DFT results

formula & case & theory & remark & initial-state chemical shift of the Ga 1s binding energy from its mean in the defect-free film [eV] & defect-induced initial-state shift in the Ga 1s binding energy of the same atom [eV] \\
\hline
low-density amorphous InGaZnO4 (5.24 g/cm³) & Ga atom (bonded to 4 O; 2.65 Å from the defect) at an O vacancy (charge +2; the missing O was bonded to 2 Ga and 1 Zn; nearest metals Zn at 1.7 Å, Ga at 2.6 Å, Ga at 2.8 Å, Ga at 3.6 Å and Ga at 3.7 Å) & r2SCAN & not checked against measurements; a learned potential made the glass; includes a lasting rearrangement of the glass; without the cell's charged background, about 0.2 eV higher per unit of positive charge; with the core hole its sign may differ & 0.11 & 0.25 \\